## Rh$_2$Sn$_3$Pb [#42]
optB86b-vdW results
average DOS within approximately ±0.2 eV of the Fermi level: 0.435 states/eV per atom